| Formula | Space group | Theory | Remark | d_min(Ni–first shell) [Å] | Longest Ni–X distance (X = first-shell neighbor) [Å] |
|---|---|---|---|---|---|
| NiPt3Si4 | Pm | PBE | - | 2.364 | 2.879 |
| RuPdNi2Ge4 | Pm | PBEsol | - | 2.397 | 2.592 |
| Fe2Ni5 | C2/m | PBEsol | - | 2.433 | 2.488 |
| Co3NiSi8 | C2/m | PBEsol | - | 2.321 | 2.335 |
| NiBi2 | C2/m | PBE | - | 2.628 | 2.927 |
| La4PdNiO8 | C2/m | PBE | not the ground state | 1.965 | 2.183 |
| CoNi3Si8 | C2/m | PBE | - | 2.326 | 2.366 |
| CoNiGeSi | P21 | PBE | - | 2.360 | 2.898 |
| PdNi3SiGe3 | Pm | LDA | - | 2.270 | 2.823 |
| Ti2WNiSi4 | Pm | PBEsol | - | 2.283 | 2.855 |
| Fe2PdNiB2 | Cm | PBEsol | - | 2.068 | 2.132 |
| CoPtPdNi | Pm | PBEsol | - | 2.582 | 2.739 |